Relaxed structures from a DFT study of these cases, among others:
- the reaction HF(g) → HF(surface, split or whole) on hydroxylated β-Ga2O3(010), with 5.8 terminal OH and 5.8 bridging OH per nm², after adsorbing 0.7 HF per nm²
- the removal of one surface atom as H2O(g) on hydroxylated β-Ga2O3(010), with 5.8 terminal OH and 5.8 bridging OH per nm², after adsorbing 0.7 HF per nm²
- the reaction HF(g) → HF(surface, split or whole) on hydroxylated β-Ga2O3(010), with 5.8 terminal OH and 5.8 bridging OH per nm², after adsorbing 1.5 HF per nm²
- the removal of one surface atom as H2O(g) on hydroxylated β-Ga2O3(010), with 5.8 terminal OH and 5.8 bridging OH per nm², after adsorbing 1.5 HF per nm²
- the reaction HF(g) → HF(surface, split or whole) on hydroxylated β-Ga2O3(010), with 5.8 terminal OH and 5.8 bridging OH per nm², after adsorbing 2.9 HF per nm²
- the removal of one surface atom as GaF3(g) on hydroxylated β-Ga2O3(010), with 5.8 terminal OH and 5.8 bridging OH per nm², after adsorbing 2.9 HF per nm²
- the removal of one surface atom as H2O(g) on hydroxylated β-Ga2O3(010), with 5.8 terminal OH and 5.8 bridging OH per nm², after adsorbing 2.9 HF per nm²
- the reaction HF(g) → HF(surface, split or whole) on hydroxylated β-Ga2O3(010), with 5.8 terminal OH and 5.8 bridging OH per nm², after adsorbing 4.4 HF per nm²

They can include metastable forms and reference structures, such as a clean host or a free molecule. Learned potentials proposed many of the starting structures, and made any amorphous part.

The surface at one coverage (FGa48H33O88), relaxed in r2SCAN+rVV10 with the first 64 atoms held:
170
Lattice="11.595 0 0 -2.9132 11.8541 0 0 0 31" pbc="T T F"
H 0.086 2.013 2
H 5.876 2.017 2.003
H 3.481 5.823 2.08
H 9.279 5.826 2.08
H 0.776 6.104 2.14
H 6.575 6.106 2.142
H 3.143 9.469 2.338
H 8.938 9.467 2.337
O 2.661 6.245 2.365
O 8.458 6.245 2.366
O -0.102 5.953 2.536
O 5.697 5.956 2.537
O 2.764 10.25 2.752
O 8.56 10.249 2.75
O -0.211 1.915 2.909
O 5.583 1.913 2.912
H -0.789 7.461 3.334
H 5.008 7.463 3.335
H 4.661 0.448 3.402
H 10.461 0.448 3.402
H -1.98 11.414 3.382
H 3.818 11.414 3.382
H 4.384 3.201 3.571
H 10.173 3.206 3.567
Ga 0.117 4.928 4.009
Ga 5.914 4.929 4.009
Ga 2.827 6.977 3.999
Ga 8.624 6.977 4
O 1.466 0.061 4.066
O 7.263 0.061 4.067
O -1.32 7.886 4.054
O 4.477 7.888 4.054
O 1.3 11.826 4.138
O 7.098 11.827 4.137
O 1.547 3.789 4.156
O 7.344 3.789 4.156
O 4.306 3.982 4.152
O 10.102 3.982 4.155
O 1.374 8.075 4.207
O 7.172 8.075 4.207
Ga 1.709 9.922 4.244
Ga 7.506 9.922 4.243
Ga 1.116 1.959 4.26
Ga 6.912 1.959 4.261
Ga 2.921 4.041 5.534
Ga 8.717 4.042 5.535
Ga 4.236 1.048 5.644
Ga 10.034 1.049 5.644
O 2.686 2.036 5.598
O 8.483 2.036 5.598
O 0.06 5.902 5.586
O 5.857 5.903 5.587
O 2.857 5.961 5.554
O 8.654 5.961 5.554
Ga -0.029 7.827 5.558
Ga 5.768 7.827 5.558
O 0.17 9.835 5.603
O 5.967 9.835 5.604
Ga -1.381 10.825 5.586
Ga 4.416 10.825 5.587
O 2.834 9.941 5.747
O 8.632 9.941 5.747
O 0.026 1.931 5.768
O 5.823 1.93 5.769
O 9.948 3.979 7.049
O -1.294 7.881 7.041
O 4.509 7.881 7.042
O 1.544 3.853 7.133
O 7.339 3.852 7.132
O 4.144 3.986 7.064
Ga -0.032 4.838 7.071
Ga 5.758 4.842 7.076
Ga 2.902 7.002 7.072
Ga 8.695 7.002 7.071
O 1.329 8.007 7.136
O 7.126 8.011 7.138
O -1.401 11.819 7.147
O 4.279 0.043 7.185
O 10.074 0.052 7.19
Ga 1.332 1.879 7.215
Ga 7.124 1.871 7.222
Ga 1.552 9.987 7.211
Ga 7.342 9.994 7.209
O 4.392 11.815 7.157
O 2.779 2.056 8.64
Ga 8.777 4.043 8.558
Ga 2.986 4.054 8.6
O 0.038 5.897 8.581
O 5.839 5.894 8.586
O 2.811 5.975 8.597
O 8.614 5.96 8.592
Ga -0.123 7.81 8.563
Ga 5.677 7.816 8.568
O 0.099 9.789 8.645
O 5.895 9.812 8.643
Ga 4.357 1.066 8.724
Ga 10.15 1.066 8.736
O 0.17 1.933 8.747
O 5.968 1.935 8.746
O 8.57 2.06 8.661
O 2.716 9.917 8.739
O 8.504 9.938 8.739
Ga -1.472 10.796 8.682
Ga 4.318 10.809 8.71
O 10.077 3.991 10.01
O -1.411 7.852 10.02
O 4.396 7.876 10.019
O 4.232 4.027 10.074
Ga 0.071 4.869 10.092
Ga 5.832 4.879 10.111
Ga 2.819 6.977 10.136
Ga 8.593 6.972 10.125
O 7.045 7.959 10.15
O 4.297 0.011 10.229
Ga 1.449 1.891 10.216
O 1.625 3.906 10.152
O 7.413 3.909 10.179
O 1.237 7.94 10.182
Ga 1.454 9.951 10.229
Ga 7.239 9.976 10.223
O -1.411 11.812 10.217
O 10.088 0.055 10.271
Ga 7.219 1.894 10.262
O 4.372 11.828 10.258
Ga 8.954 4.01 11.501
Ga -0.295 7.858 11.526
Ga 5.516 7.86 11.531
O 2.826 2.106 11.565
O 8.627 2.172 11.63
O 5.913 5.968 11.61
O 0.044 9.708 11.608
O 5.857 9.708 11.58
O 5.864 1.949 11.668
Ga 3.12 3.992 11.65
O 0.073 5.917 11.652
O 8.645 5.904 11.658
O 2.883 5.964 11.686
O 2.751 9.891 11.734
O 8.545 9.877 11.742
Ga 4.255 1.008 11.789
Ga 10.071 1.072 11.84
O 0.166 1.93 11.778
Ga -1.412 10.801 11.759
Ga 4.406 10.804 11.805
H 5.719 2.769 12.193
H -0.56 5.506 12.284
H 5.462 5.472 12.337
H 0.716 1.411 12.422
H 9.147 6.4 12.365
H 3.419 6.479 12.359
H 7.994 10.314 12.438
H 2.217 10.291 12.461
O 4.608 4.022 12.838
H 0.937 3.429 12.901
F 10.14 4.157 12.899
H 1.238 4.947 12.931
O -1.349 7.524 13.016
O 4.491 7.556 13.046
O 1.642 4.077 13.095
O -1.433 11.849 13.253
O 1.504 11.83 13.266
O 7.329 11.828 13.274
H -1.765 8.296 13.407
O 4.586 11.521 13.442
H 4.142 8.342 13.475
H 6.712 0.146 13.726
H -2.263 11.718 13.738
H 0.638 11.728 13.688
H 6.442 11.69 13.659
H 4.367 3.987 13.768

The surface at one coverage (F2Ga48H34O88), relaxed in r2SCAN+rVV10 with the first 64 atoms held:
172
Lattice="11.595 0 0 -2.9132 11.8541 0 0 0 31" pbc="T T F"
H 0.086 2.013 2
H 5.876 2.017 2.003
H 3.481 5.823 2.08
H 9.279 5.826 2.08
H 0.776 6.104 2.14
H 6.575 6.106 2.142
H 3.143 9.469 2.338
H 8.938 9.467 2.337
O 2.661 6.245 2.365
O 8.458 6.245 2.366
O -0.102 5.953 2.536
O 5.697 5.956 2.537
O 2.764 10.25 2.752
O 8.56 10.249 2.75
O -0.211 1.915 2.909
O 5.583 1.913 2.912
H -0.789 7.461 3.334
H 5.008 7.463 3.335
H 4.661 0.448 3.402
H 10.461 0.448 3.402
H -1.98 11.414 3.382
H 3.818 11.414 3.382
H 4.384 3.201 3.571
H 10.173 3.206 3.567
Ga 0.117 4.928 4.009
Ga 5.914 4.929 4.009
Ga 2.827 6.977 3.999
Ga 8.624 6.977 4
O 1.466 0.061 4.066
O 7.263 0.061 4.067
O -1.32 7.886 4.054
O 4.477 7.888 4.054
O 1.3 11.826 4.138
O 7.098 11.827 4.137
O 1.547 3.789 4.156
O 7.344 3.789 4.156
O 4.306 3.982 4.152
O 10.102 3.982 4.155
O 1.374 8.075 4.207
O 7.172 8.075 4.207
Ga 1.709 9.922 4.244
Ga 7.506 9.922 4.243
Ga 1.116 1.959 4.26
Ga 6.912 1.959 4.261
Ga 2.921 4.041 5.534
Ga 8.717 4.042 5.535
Ga 4.236 1.048 5.644
Ga 10.034 1.049 5.644
O 2.686 2.036 5.598
O 8.483 2.036 5.598
O 0.06 5.902 5.586
O 5.857 5.903 5.587
O 2.857 5.961 5.554
O 8.654 5.961 5.554
Ga -0.029 7.827 5.558
Ga 5.768 7.827 5.558
O 0.17 9.835 5.603
O 5.967 9.835 5.604
Ga -1.381 10.825 5.586
Ga 4.416 10.825 5.587
O 2.834 9.941 5.747
O 8.632 9.941 5.747
O 0.026 1.931 5.768
O 5.823 1.93 5.769
O -1.289 7.882 7.043
O 4.509 7.883 7.043
O 1.542 3.855 7.133
O 7.339 3.855 7.133
O 4.143 3.987 7.065
O 9.94 3.988 7.066
Ga -0.038 4.843 7.078
Ga 5.759 4.843 7.079
Ga 2.902 7.002 7.07
Ga 8.7 7.002 7.071
O 1.329 8.005 7.134
O 7.126 8.005 7.134
O -1.404 11.822 7.146
O 4.394 11.821 7.146
O 4.281 0.045 7.187
O 10.079 0.046 7.186
Ga 1.328 1.882 7.216
Ga 7.125 1.882 7.217
Ga 1.548 9.986 7.207
Ga 7.346 9.987 7.207
O 2.78 2.056 8.64
O 8.578 2.056 8.64
Ga 2.979 4.058 8.597
Ga 8.777 4.058 8.598
O 0.031 5.89 8.596
O 5.828 5.89 8.596
O 2.813 5.977 8.595
O 8.61 5.978 8.596
Ga -0.116 7.808 8.565
Ga 5.682 7.808 8.565
O 0.109 9.798 8.64
O 5.906 9.799 8.64
Ga 4.359 1.063 8.726
Ga 10.156 1.063 8.726
O 2.716 9.922 8.731
O 8.514 9.922 8.731
Ga -1.47 10.791 8.677
Ga 4.328 10.791 8.677
O 0.17 1.939 8.754
O 5.968 1.939 8.754
O -1.399 7.886 10.018
O 4.398 7.886 10.017
O 4.214 4.022 10.08
O 10.011 4.022 10.081
Ga 0.024 4.852 10.111
Ga 5.822 4.852 10.111
Ga 2.817 6.985 10.128
Ga 8.615 6.986 10.128
Ga 1.475 1.885 10.215
Ga 7.272 1.885 10.215
O 1.603 3.901 10.155
O 7.4 3.902 10.155
O 1.249 7.958 10.167
O 7.046 7.958 10.167
Ga 1.462 9.966 10.22
Ga 7.259 9.967 10.22
O -1.398 11.811 10.207
O 4.399 11.811 10.207
O 4.32 0.035 10.254
O 10.117 0.035 10.254
Ga -0.276 7.865 11.522
Ga 5.52 7.865 11.522
O 2.879 2.123 11.562
O 8.676 2.124 11.562
Ga 3.059 4.014 11.643
Ga 8.856 4.014 11.643
O 0.077 5.944 11.636
O 5.875 5.945 11.636
O 0.078 9.716 11.606
O 5.875 9.716 11.606
O 2.869 5.98 11.681
O 8.666 5.981 11.681
O 2.778 9.893 11.733
O 8.575 9.893 11.731
Ga 4.335 1.076 11.796
Ga 10.132 1.077 11.796
O 0.227 1.905 11.792
O 6.024 1.905 11.793
Ga -1.372 10.809 11.759
Ga 4.425 10.809 11.759
H -0.54 5.513 12.274
H 5.258 5.514 12.274
H 0.764 1.365 12.44
H 6.562 1.365 12.44
H 3.392 6.491 12.364
H 9.189 6.491 12.366
H 2.225 10.284 12.446
H 8.023 10.281 12.446
H 0.869 3.442 12.853
H 6.665 3.443 12.853
F 4.456 4.148 12.857
F 10.252 4.148 12.857
H 1.227 4.934 13.038
H 7.026 4.934 13.042
O -1.303 7.559 13.036
O 4.492 7.559 13.035
O 1.606 4.043 13.083
O 7.403 4.042 13.084
O 7.221 -0.001 13.245
O -1.49 11.852 13.244
O 10.082 -0.001 13.268
O 1.373 11.852 13.267
H -1.675 8.336 13.46
H 4.113 8.336 13.454
H 2.315 0.117 13.614
H 8.113 0.119 13.614
H 5.037 0.175 13.848
H 10.833 0.176 13.849

The surface at one coverage (F4Ga48H36O88), relaxed in r2SCAN+rVV10 with the first 64 atoms held:
176
Lattice="11.595 0 0 -2.9132 11.8541 0 0 0 31" pbc="T T F"
H 0.086 2.013 2
H 5.876 2.017 2.003
H 3.481 5.823 2.08
H 9.279 5.826 2.08
H 0.776 6.104 2.14
H 6.575 6.106 2.142
H 3.143 9.469 2.338
H 8.938 9.467 2.337
O 2.661 6.245 2.365
O 8.458 6.245 2.366
O -0.102 5.953 2.536
O 5.697 5.956 2.537
O 2.764 10.25 2.752
O 8.56 10.249 2.75
O -0.211 1.915 2.909
O 5.583 1.913 2.912
H -0.789 7.461 3.334
H 5.008 7.463 3.335
H 4.661 0.448 3.402
H 10.461 0.448 3.402
H -1.98 11.414 3.382
H 3.818 11.414 3.382
H 4.384 3.201 3.571
H 10.173 3.206 3.567
Ga 0.117 4.928 4.009
Ga 5.914 4.929 4.009
Ga 2.827 6.977 3.999
Ga 8.624 6.977 4
O 1.466 0.061 4.066
O 7.263 0.061 4.067
O -1.32 7.886 4.054
O 4.477 7.888 4.054
O 1.3 11.826 4.138
O 7.098 11.827 4.137
O 1.547 3.789 4.156
O 7.344 3.789 4.156
O 4.306 3.982 4.152
O 10.102 3.982 4.155
O 1.374 8.075 4.207
O 7.172 8.075 4.207
Ga 1.709 9.922 4.244
Ga 7.506 9.922 4.243
Ga 1.116 1.959 4.26
Ga 6.912 1.959 4.261
Ga 2.921 4.041 5.534
Ga 8.717 4.042 5.535
Ga 4.236 1.048 5.644
Ga 10.034 1.049 5.644
O 2.686 2.036 5.598
O 8.483 2.036 5.598
O 0.06 5.902 5.586
O 5.857 5.903 5.587
O 2.857 5.961 5.554
O 8.654 5.961 5.554
Ga -0.029 7.827 5.558
Ga 5.768 7.827 5.558
O 0.17 9.835 5.603
O 5.967 9.835 5.604
Ga -1.381 10.825 5.586
Ga 4.416 10.825 5.587
O 2.834 9.941 5.747
O 8.632 9.941 5.747
O 0.026 1.931 5.768
O 5.823 1.93 5.769
O 1.535 3.854 7.122
O 7.337 3.866 7.125
O 4.134 3.975 7.074
O 9.929 3.987 7.081
Ga -0.047 4.837 7.072
Ga 5.747 4.84 7.079
Ga 2.914 7.013 7.06
Ga 8.714 7.009 7.069
O -1.271 7.886 7.064
O 4.528 7.877 7.072
O 1.339 8.008 7.128
O 7.131 7.995 7.129
O -1.404 11.819 7.148
O 4.399 11.826 7.147
O 4.276 0.047 7.184
O 10.067 0.038 7.182
Ga 1.323 1.876 7.211
Ga 7.125 1.887 7.212
Ga 1.553 9.988 7.207
Ga 7.346 9.977 7.202
O 2.75 2.054 8.643
O 8.557 2.07 8.646
Ga 2.937 4.06 8.589
Ga 8.736 4.079 8.6
O 0.035 5.88 8.584
O 5.811 5.858 8.612
O 2.833 5.984 8.579
O 8.645 6.003 8.607
Ga -0.072 7.804 8.589
Ga 5.725 7.783 8.6
O 0.121 9.807 8.638
O 5.91 9.791 8.638
Ga 4.341 1.085 8.71
Ga 10.124 1.063 8.716
O 0.135 1.934 8.726
O 5.947 1.962 8.726
O 2.738 9.934 8.724
O 8.526 9.902 8.715
Ga -1.465 10.786 8.682
Ga 4.345 10.802 8.683
O 1.511 3.884 10.101
O 7.34 3.926 10.13
O 4.095 4.056 10.141
O 9.923 4.079 10.148
Ga 5.73 4.829 10.132
Ga -0.045 4.87 10.106
Ga 2.91 6.997 10.101
Ga 8.731 7.034 10.131
O -1.226 7.799 10.136
O 4.535 7.792 10.147
O 7.116 7.925 10.118
O 1.358 7.985 10.103
O 10.102 0.029 10.242
O 4.312 0.077 10.243
Ga 1.394 1.85 10.2
Ga 7.214 1.889 10.213
Ga 1.474 10.013 10.201
Ga 7.26 9.967 10.199
O -1.436 11.787 10.228
O 4.379 11.828 10.222
O 5.891 9.735 11.547
O 5.842 2.041 11.622
O 2.75 2.115 11.585
O 8.594 2.123 11.554
Ga 2.797 4.006 11.603
Ga 8.698 4.026 11.627
O 0.001 5.899 11.645
O 2.862 5.969 11.642
Ga 5.766 7.835 11.623
Ga 0.066 7.867 11.604
O 8.639 9.749 11.588
O 0.112 9.757 11.578
O 0.08 1.983 11.687
O 5.746 5.826 11.737
O 8.706 6.034 11.736
O 2.786 9.905 11.7
Ga 10.042 1.036 11.795
Ga 4.237 1.091 11.8
Ga -1.393 10.765 11.784
Ga 4.438 10.812 11.764
H 0.561 5.446 12.313
H 6.43 5.41 12.312
H 2.308 6.43 12.311
H 8.027 6.46 12.313
H 0.649 1.697 12.429
H 6.199 2.514 12.39
H 8.225 9.411 12.397
H 2.24 10.271 12.429
F 7.343 4.138 12.927
H 4.678 4.901 12.901
H 9.781 6.97 12.912
F 7.103 7.701 12.936
H 3.456 8.204 12.941
H -0.587 3.71 12.965
F 1.449 4.186 12.952
F 1.412 7.675 12.951
O 4.169 4.094 13.143
O 10.083 3.928 13.2
O -1.298 7.772 13.151
O 4.372 7.963 13.186
O 4.449 0.075 13.282
O -1.458 11.743 13.3
O 10.205 0.33 13.442
O 4.551 11.44 13.454
H 9.331 0.025 13.742
H -2.359 11.723 13.666
H 0.676 11.784 13.704
H 3.718 11.841 13.739
H 9.789 3.228 13.801
H 4.678 8.664 13.78
H 3.646 4.302 13.928
H -0.764 7.553 13.925

The surface at one coverage (F4Ga48H36O88), relaxed in r2SCAN+rVV10 with the first 64 atoms held:
176
Lattice="11.595 0 0 -2.9132 11.8541 0 0 0 31" pbc="T T F"
H 0.086 2.013 2
H 5.876 2.017 2.003
H 3.481 5.823 2.08
H 9.279 5.826 2.08
H 0.776 6.104 2.14
H 6.575 6.106 2.142
H 3.143 9.469 2.338
H 8.938 9.467 2.337
O 2.661 6.245 2.365
O 8.458 6.245 2.366
O -0.102 5.953 2.536
O 5.697 5.956 2.537
O 2.764 10.25 2.752
O 8.56 10.249 2.75
O -0.211 1.915 2.909
O 5.583 1.913 2.912
H -0.789 7.461 3.334
H 5.008 7.463 3.335
H 4.661 0.448 3.402
H 10.461 0.448 3.402
H -1.98 11.414 3.382
H 3.818 11.414 3.382
H 4.384 3.201 3.571
H 10.173 3.206 3.567
Ga 0.117 4.928 4.009
Ga 5.914 4.929 4.009
Ga 2.827 6.977 3.999
Ga 8.624 6.977 4
O 1.466 0.061 4.066
O 7.263 0.061 4.067
O -1.32 7.886 4.054
O 4.477 7.888 4.054
O 1.3 11.826 4.138
O 7.098 11.827 4.137
O 1.547 3.789 4.156
O 7.344 3.789 4.156
O 4.306 3.982 4.152
O 10.102 3.982 4.155
O 1.374 8.075 4.207
O 7.172 8.075 4.207
Ga 1.709 9.922 4.244
Ga 7.506 9.922 4.243
Ga 1.116 1.959 4.26
Ga 6.912 1.959 4.261
Ga 2.921 4.041 5.534
Ga 8.717 4.042 5.535
Ga 4.236 1.048 5.644
Ga 10.034 1.049 5.644
O 2.686 2.036 5.598
O 8.483 2.036 5.598
O 0.06 5.902 5.586
O 5.857 5.903 5.587
O 2.857 5.961 5.554
O 8.654 5.961 5.554
Ga -0.029 7.827 5.558
Ga 5.768 7.827 5.558
O 0.17 9.835 5.603
O 5.967 9.835 5.604
Ga -1.381 10.825 5.586
Ga 4.416 10.825 5.587
O 2.834 9.941 5.747
O 8.632 9.941 5.747
O 0.026 1.931 5.768
O 5.823 1.93 5.769
O 1.541 3.862 7.127
O 7.339 3.858 7.124
O 4.138 3.984 7.076
O 9.936 3.981 7.074
Ga -0.044 4.843 7.08
Ga 5.756 4.84 7.077
Ga 2.91 7.005 7.066
Ga 8.711 7.005 7.069
O -1.274 7.877 7.064
O 4.519 7.882 7.055
O 1.334 8.003 7.139
O 7.133 8.001 7.134
O -1.405 11.828 7.148
O 4.394 11.819 7.15
O 4.27 0.04 7.18
O 10.078 0.044 7.179
Ga 1.327 1.888 7.212
Ga 7.123 1.881 7.208
Ga 1.551 9.981 7.208
Ga 7.351 9.983 7.204
O 2.755 2.068 8.644
O 8.555 2.056 8.638
Ga 2.958 4.065 8.601
Ga 8.759 4.06 8.603
O 0.031 5.874 8.604
O 5.821 5.877 8.597
O 2.828 5.985 8.598
O 8.623 5.982 8.595
Ga -0.09 7.798 8.599
Ga 5.709 7.8 8.579
O 0.103 9.802 8.639
O 5.913 9.8 8.623
Ga 4.334 1.077 8.703
Ga 10.139 1.083 8.7
O 5.943 1.946 8.723
O 0.146 1.964 8.738
O 2.719 9.922 8.737
O 8.531 9.918 8.727
Ga -1.466 10.81 8.688
Ga 4.331 10.79 8.686
O 1.555 3.917 10.148
O 7.36 3.897 10.117
O 4.169 4.018 10.131
O 9.953 4.011 10.131
Ga 5.78 4.85 10.118
Ga -0.043 4.856 10.126
Ga 2.889 7.028 10.105
Ga 8.688 6.997 10.12
O -1.282 7.796 10.112
O 4.502 7.851 10.079
O 7.129 7.985 10.149
O 10.099 0.046 10.212
O 4.278 0.053 10.224
Ga 1.404 1.896 10.216
Ga 7.214 1.864 10.194
O 1.314 7.977 10.154
Ga 1.427 9.988 10.203
Ga 7.246 9.984 10.19
O -1.45 11.83 10.227
O 4.363 11.804 10.223
O 5.846 9.762 11.534
O 5.876 1.979 11.648
O 2.778 2.121 11.569
O 8.584 2.1 11.577
Ga 2.941 4.008 11.63
Ga 8.668 3.993 11.649
O 5.86 5.942 11.623
Ga 5.707 7.88 11.592
O 0.031 9.749 11.561
O 0.088 5.875 11.702
O 8.674 5.949 11.657
O 2.964 6 11.673
Ga -0.116 7.858 11.657
Ga 10.021 1.018 11.777
Ga 4.24 1.076 11.772
O 0.063 1.983 11.775
O 8.498 9.945 11.775
O 2.674 9.972 11.793
Ga -1.425 10.799 11.775
Ga 4.373 10.789 11.784
H 0.804 5.465 12.246
H 6.546 5.603 12.233
H 3.676 6.394 12.226
H 6.42 1.9 12.448
H 9.156 6.456 12.351
H 7.95 10.477 12.42
H 2.151 10.55 12.426
H 0.647 1.593 12.467
H -0.724 3.361 12.75
H 2.008 8.604 12.786
F 7.237 4.12 12.899
H -0.978 4.859 12.944
F -1.49 7.728 12.901
F 4.417 7.771 12.932
H 7.929 8.382 12.903
H 5.37 3.962 13.019
O 10.171 3.995 13.03
F 1.682 4.25 12.991
H 1.925 7.087 13.001
O 4.4 3.852 13.132
O 1.385 7.893 13.063
O 4.421 0.019 13.242
O 7.132 7.872 13.157
O 1.53 0.017 13.251
O 4.495 11.722 13.333
O 7.267 11.816 13.25
H 0.629 11.736 13.634
H 6.374 11.702 13.625
H -2.144 11.7 13.82
H 3.655 11.734 13.809
H 6.708 8.368 13.868
H 4.138 4.266 13.961

The surface at one coverage (F6Ga48H38O88), relaxed in r2SCAN+rVV10 with the first 64 atoms held:
180
Lattice="11.595 0 0 -2.9132 11.8541 0 0 0 31" pbc="T T F"
H 0.086 2.013 2
H 5.876 2.017 2.003
H 3.481 5.823 2.08
H 9.279 5.826 2.08
H 0.776 6.104 2.14
H 6.575 6.106 2.142
H 3.143 9.469 2.338
H 8.938 9.467 2.337
O 2.661 6.245 2.365
O 8.458 6.245 2.366
O -0.102 5.953 2.536
O 5.697 5.956 2.537
O 2.764 10.25 2.752
O 8.56 10.249 2.75
O -0.211 1.915 2.909
O 5.583 1.913 2.912
H -0.789 7.461 3.334
H 5.008 7.463 3.335
H 4.661 0.448 3.402
H 10.461 0.448 3.402
H -1.98 11.414 3.382
H 3.818 11.414 3.382
H 4.384 3.201 3.571
H 10.173 3.206 3.567
Ga 0.117 4.928 4.009
Ga 5.914 4.929 4.009
Ga 2.827 6.977 3.999
Ga 8.624 6.977 4
O 1.466 0.061 4.066
O 7.263 0.061 4.067
O -1.32 7.886 4.054
O 4.477 7.888 4.054
O 1.3 11.826 4.138
O 7.098 11.827 4.137
O 1.547 3.789 4.156
O 7.344 3.789 4.156
O 4.306 3.982 4.152
O 10.102 3.982 4.155
O 1.374 8.075 4.207
O 7.172 8.075 4.207
Ga 1.709 9.922 4.244
Ga 7.506 9.922 4.243
Ga 1.116 1.959 4.26
Ga 6.912 1.959 4.261
Ga 2.921 4.041 5.534
Ga 8.717 4.042 5.535
Ga 4.236 1.048 5.644
Ga 10.034 1.049 5.644
O 2.686 2.036 5.598
O 8.483 2.036 5.598
O 0.06 5.902 5.586
O 5.857 5.903 5.587
O 2.857 5.961 5.554
O 8.654 5.961 5.554
Ga -0.029 7.827 5.558
Ga 5.768 7.827 5.558
O 0.17 9.835 5.603
O 5.967 9.835 5.604
Ga -1.381 10.825 5.586
Ga 4.416 10.825 5.587
O 2.834 9.941 5.747
O 8.632 9.941 5.747
O 0.026 1.931 5.768
O 5.823 1.93 5.769
O 1.536 3.858 7.129
O 7.333 3.858 7.129
O 4.132 3.977 7.081
O 9.93 3.977 7.081
Ga -0.05 4.842 7.079
Ga 5.747 4.842 7.079
Ga 2.918 7.005 7.074
Ga 8.715 7.006 7.075
O -1.269 7.882 7.069
O 4.528 7.882 7.069
O 1.338 8.001 7.133
O 7.135 8.002 7.133
O -1.4 11.83 7.139
O 4.397 11.83 7.14
O 4.273 0.038 7.177
O 10.071 0.038 7.176
Ga 1.326 1.887 7.207
Ga 7.123 1.887 7.208
Ga 1.548 9.976 7.202
Ga 7.346 9.976 7.201
O 2.757 2.049 8.649
O 8.554 2.049 8.649
Ga 2.941 4.068 8.605
Ga 8.739 4.068 8.605
O 0.019 5.871 8.599
O 5.817 5.871 8.6
O 2.841 5.987 8.605
O 8.638 5.987 8.605
Ga -0.076 7.797 8.61
Ga 5.721 7.797 8.61
O 0.115 9.814 8.635
O 5.913 9.814 8.635
Ga 4.339 1.067 8.699
Ga 10.137 1.068 8.698
O 0.148 1.932 8.729
O 5.945 1.932 8.73
O 2.727 9.935 8.721
O 8.525 9.935 8.72
Ga -1.462 10.797 8.663
Ga 4.335 10.797 8.663
O 1.509 3.877 10.118
O 7.306 3.877 10.118
O 9.913 4.024 10.15
Ga -0.066 4.856 10.123
Ga 5.731 4.857 10.123
Ga 2.92 7.017 10.133
Ga 8.718 7.017 10.133
O -1.263 7.845 10.125
O 4.535 7.845 10.125
O 1.341 7.98 10.116
O 7.139 7.98 10.115
O 4.329 0.052 10.24
O 10.127 0.053 10.239
Ga 1.416 1.872 10.201
Ga 7.213 1.872 10.201
O 4.116 4.025 10.15
Ga 1.46 9.974 10.198
Ga 7.258 9.975 10.197
O -1.446 11.8 10.224
O 4.351 11.8 10.224
O 2.761 2.117 11.59
O 8.558 2.116 11.589
Ga 2.842 4.037 11.635
Ga 8.64 4.036 11.634
O -0.042 5.895 11.647
O 5.756 5.896 11.648
O 0.133 9.764 11.578
O 5.931 9.765 11.576
Ga 4.245 1.101 11.745
Ga 10.043 1.101 11.744
O 0.118 1.911 11.744
O 5.915 1.911 11.745
O 2.851 5.956 11.653
O 8.649 5.955 11.653
Ga -0.038 7.847 11.674
Ga 5.762 7.848 11.672
O 2.752 9.927 11.728
O 8.549 9.927 11.727
Ga -1.385 10.688 11.692
Ga 4.413 10.688 11.693
H 0.281 2.703 12.3
H 6.079 2.703 12.3
H 0.493 5.426 12.319
H 6.292 5.427 12.319
H 2.38 6.474 12.348
H 8.18 6.474 12.348
H 2.63 9.147 12.306
H 8.427 9.147 12.305
F 1.367 4.06 12.879
F 7.166 4.06 12.88
F 1.411 7.719 12.894
F 7.212 7.721 12.892
H 1.23 0.788 13.028
H 7.027 0.789 13.027
F -1.383 8.031 12.96
F 4.419 8.034 12.959
O 4.084 3.892 13.226
O 9.882 3.887 13.224
H 1.53 11.193 13.32
H 7.327 11.193 13.318
O -1.307 11.771 13.258
O 4.49 11.772 13.258
H 2.663 0.059 13.424
H 8.46 0.06 13.424
O 4.044 0.219 13.353
O 9.842 0.219 13.353
H 4.423 4.764 13.668
H 10.221 4.759 13.668
H 3.553 3.461 13.908
H 9.35 3.456 13.904
H -1.202 6.786 13.968
H 4.61 6.793 13.963
O -0.991 5.964 14.479
O 4.808 5.97 14.478
H -0.048 6.024 14.661
H 5.751 6.022 14.669
